{"formula": "a free-standing (111) film of 5 cation layers cut from monoclinic (P21/c) Hf0.5Zr0.5O2", "case": "Hf and Zr in alternate planes, with 3 H2O taken up on each face per 49 Å² cell", "xc": "r2SCAN+rVV10", "remark": "not checked against measurements; sensitive to the arrangement of H", "layer-averaged bond length for cation layer 1 (layer 1 at the face with the higher vacuum level) [Å]": 2.132, "layer-averaged bond length for cation layer 2 (layer 1 at the face with the higher vacuum level) [Å]": 2.130, "layer-averaged bond length for cation layer 3 (layer 1 at the face with the higher vacuum level) [Å]": 2.132, "layer-averaged bond length for cation layer 4 (layer 1 at the face with the higher vacuum level) [Å]": 2.130, "layer-averaged bond length for cation layer 5 (layer 1 at the face with the higher vacuum level) [Å]": 2.133}
{"formula": "Pca2_1 ZrO₂ (010) slab in vacuum (6 cation layers)", "case": "polar axis [001], replacements of 3 O by 2 N, 1 per side per 27 Å² cell", "xc": "r2SCAN+rVV10", "remark": "not checked against measurements", "average nearest-neighbour bond length in cation plane 1 counted inwards from the surface (mean of upper and lower faces) [Å]": 2.051, "average nearest-neighbour bond length in cation plane 2 counted inwards from the surface (mean of upper and lower faces) [Å]": 2.164, "average nearest-neighbour bond length in cation plane 3 counted inwards from the surface (mean of upper and lower faces) [Å]": 2.150}
{"formula": "Pca2_1 HfO₂ (010) slab in vacuum (6 cation layers)", "case": "uncapped slab with 2×1 periodicity, polar axis ∥ c", "xc": "r2SCAN+rVV10", "remark": "not checked against measurements", "layer-averaged bond length for cation layer 1 (layer 1 at the face with the higher vacuum level) [Å]": 2.053, "layer-averaged bond length for cation layer 2 (layer 1 at the face with the higher vacuum level) [Å]": 2.122, "layer-averaged bond length for cation layer 3 (layer 1 at the face with the higher vacuum level) [Å]": 2.128, "layer-averaged bond length for cation layer 4 (layer 1 at the face with the higher vacuum level) [Å]": 2.129, "layer-averaged bond length for cation layer 5 (layer 1 at the face with the higher vacuum level) [Å]": 2.120, "layer-averaged bond length for cation layer 6 (layer 1 at the face with the higher vacuum level) [Å]": 2.053}